Calculated properties

## 2H-MoS₂:Tc (P63/mmc, [Tc] = 7.7×10²⁰ cm⁻³, 4.17% of Mo sites), bulk layered material, dopants in the neutral charge state, periodically repeated, pristine-host r2SCAN+rVV10 cell, C2v (mm2) point symmetry at the dopant site, without SOC
TASK on r2SCAN+rVV10 geometries results
remark: not checked against measurements; another form is close in energy, and other methods may prefer it
computed Tc d in-gap level position (majority spin, mean) relative to the valence band maximum: 0.75 eV
computed minimum energy of the spin-majority Tc d level in the band gap, measured from the valence band maximum: 0.57 eV
computed top of the majority-spin Tc d level in the gap above the valence band edge: 0.82 eV
fractional occupation of the majority-spin Tc d level within the gap: 99 %
Tc contribution to the Tc d level within the band gap, majority-spin channel: 31 %